{"formula": "CaO₅TeZn", "sg": "C2/c, No. 15", "case": "Zn_Te[0], calculated in a cell of 32 atoms", "xc": "r²SCAN+D3(BJ)", "remark": "doubtful: the cell isn't fully relaxed", "total magnetization of the cell [μ_B]": 4, "maximum atom-resolved spin moment [μ_B]": 0.807}
{"formula": "TiO2-II", "sg": "Pbcn", "case": "Co substituting for Ti, 25% Co", "xc": "optPBE-vdW", "total magnetization of the cell [μ_B]": 1, "maximum atom-resolved spin moment [μ_B]": 0.580}
{"formula": "Cd₂SSe₃Zn₂", "sg": "Amm2, No. 38", "case": "v_Zn[0] (next to 4 Se), calculated in a cell of 32 atoms", "xc": "BEEF-vdW", "remark": "doubtful: the moment doesn't fit the electron count, so bands are partly filled on this k-mesh", "total magnetization of the cell [μ_B]": 1.091, "maximum atom-resolved spin moment [μ_B]": 0.169}
{"formula": "rutile GeO₂", "sg": "P4₂/mnm, No. 136", "case": "Mo_Ge, 1/16 substitution", "xc": "r²SCAN+D3(BJ)", "total magnetization of the cell [μ_B]": 2}
{"formula": "KRhSe2", "sg": "R3m", "case": "Mn substituting for Rh, 14.3% Mn", "xc": "optB88-vdW", "total magnetization of the cell [μ_B]": 4, "maximum atom-resolved spin moment [μ_B]": 3.783}
{"formula": "wurtzite-derived GeMgN₂", "case": "Bi_Ge, 1/8 substitution", "xc": "SCAN+rVV10", "total magnetization of the cell [μ_B]": 1, "maximum atom-resolved spin moment [μ_B]": 0.228}
{"formula": "layered LiNbO₂", "case": "As_Li, 1/8 substitution", "xc": "r2SCAN", "total magnetization of the cell [μ_B]": 2, "maximum atom-resolved spin moment [μ_B]": 0.790}
{"formula": "SnGe2Si13", "sg": "P-42m", "case": "In substituting for Ge (site 1 of 2), 1 in 4", "xc": "LDA", "remark": "doubtful", "total magnetization of the cell [μ_B]": 0.078, "maximum atom-resolved spin moment [μ_B]": 0.005}
{"formula": "rhombohedral LaGaO3", "sg": "R-3c", "case": "Na substituting for La, 1 in 6", "xc": "PBEsol", "remark": "doubtful: the moment doesn't fit the electron count, so bands are partly filled on this k-mesh", "total magnetization of the cell [μ_B]": 1.894, "maximum atom-resolved spin moment [μ_B]": 0.218}
{"formula": "langasite-type Al₃Ca₃NbO₁₄Si₂", "case": "Hg_Al, 1/6 substitution", "xc": "LDA", "total magnetization of the cell [μ_B]": 1, "maximum atom-resolved spin moment [μ_B]": 0.220}
{"formula": "Nb₂O₇Sr₂", "sg": "C2/m, No. 12", "case": "v_Nb[0], calculated in a cell of 33 atoms", "xc": "MN15-L", "remark": "doubtful: the run may have ended in a false, metastable or unconverged electronic or spin state", "total magnetization of the cell [μ_B]": 1, "maximum atom-resolved spin moment [μ_B]": 0.732}
{"formula": "MgZn5S2Se4", "sg": "Cm", "case": "neutral Zn vacancy (site 3 of 5), 24-atom cell", "xc": "PBEsol", "remark": "doubtful: the moment doesn't fit the electron count, so bands are partly filled on this k-mesh", "total magnetization of the cell [μ_B]": 0.567, "maximum atom-resolved spin moment [μ_B]": 0.109}